First-principles data

We ran DFT (PBEsol) on Si2CGe(100) (Pmn21, no. 31) (t_film = 10.0 Å) (remark: doubtful: it includes the strain energy of another functional's geometry) and found that its E_surf is 0.72 J m-2.
We ran revPBE on SrSnP(100) (P4/nmm, no. 129) (t_film = 8.6 Å) (remark: doubtful: it includes the strain energy of another functional's geometry) and found that its E_surf is 0.65 J m-2.
We ran PBE+D3 on Au3Cu(111) (Pm-3m, no. 221) (t_film = 9.2 Å) (remark: doubtful: it includes the strain energy of another functional's geometry) and found that its E_surf is 1.62 J m-2.
We ran r2SCAN+rVV10 on Ga2In3As5(11-20) (R3m, no. 160) (t_film = 8.4 Å) (remark: doubtful: it includes the strain energy of another functional's geometry) and found that its E_surf is 0.67 J m-2.
We ran r2SCAN+rVV10 on LiPd2Sn(110) (Fm-3m, no. 225) (t_film = 8.9 Å) (remark: doubtful: it includes the strain energy of another functional's geometry) and found that its E_surf is 1.18 J m-2.
When Ta2C(001) (Fd-3m, no. 227) (t_film = 4.4 Å) is calculated with DFT (PBE), the E_surf is 2.31 J m-2.
We ran DFT (PBEsol) on the (110) surface of MnP-type NiSi (Pnma) (8.4 Å film) (remark: doubtful: it includes the strain energy of another functional's geometry) and found that its E_surf is 2.08 J m-2.
When anatase-type SnO2(110) (I41/amd, no. 141) (t_film = 7.1 Å) is calculated with r2SCAN meta-GGA (remark: doubtful: it includes the strain energy of another functional's geometry), the E_surf is 1.64 J m-2.